First-principles data

Compound & Space group & System & Functional & Remark & Result & experiment \\
\hline
WAs$_2$ & C2/m, no. 12 & (100) slab, film 16.0 angstroms in thickness & DFT-r2SCAN & - & density of states within about 0.2 eV of the Fermi level 0.543 states/eV per atom & - \\
HfTa$_2$Ge$_6$ & C222, no. 21 & - & DFT-r2SCAN & - & density of states within about 0.2 eV of the Fermi level 0.236 states/eV per atom & - \\
ordered Sn$_{0.5}$Ge$_{0.5}$ & C2/m, no. 12 & - & r2SCAN+rVV10 & - & density of states within about 0.2 eV of the Fermi level 0.417 states/eV per atom & - \\
ZrTiSe$_2$Te$_2$ & Pm, no. 6 & isolated sheet, layer count 2 & DFT (LDA) & doubtful & density of states within about 0.2 eV of the Fermi level 0.291 states/eV per atom & - \\
PtFe & R$\bar{3}$m, no. 166 & - & DFT-PBE & - & density of states within about 0.2 eV of the Fermi level 0.812 states/eV per atom; mean Fermi velocity 4.263 10⁵ m/s; spin polarisation near the Fermi level -54.39 %; largest spin moment on one atom 2.933 μB & PtFe (chemically ordered): ordered moment = 2.8 μB (for Fe, neutron diffraction) \\
BaFeCoAs$_2$ & I$\bar{4}$m2, no. 119 & (100) slab, film 3.9 angstroms in thickness & DFT-PBE & doubtful & density of states within about 0.2 eV of the Fermi level 1.682 states/eV per atom & - \\
Hf$_3$CN$_2$ & I4/mmm, no. 139 & - & DFT-PBE & - & density of states within about 0.2 eV of the Fermi level 0.245 states/eV per atom; shear modulus (Hill average) 180.1 GPa; Young's modulus (Hill average) 436.7 GPa; elastic constant C11 490.3 GPa; elastic constant C12 172.5 GPa; elastic constant C13 108.8 GPa & - \\
TiCoSi & Pnma, no. 62 & (001) slab, film 10.2 angstroms in thickness & DFT-PBEsol & - & density of states within about 0.2 eV of the Fermi level 1.054 states/eV per atom & - \\